HSE06 predicts that Ba₂Fe₅O₈(BO₃) in No. 143 has a calculated band gap of 3.0 eV.